orthorhombic Li-Ag-Cu compound LiAgCu (Imma, orthorhombic)
functional: DFT (LDA)
calculated band gap: 0.00 eV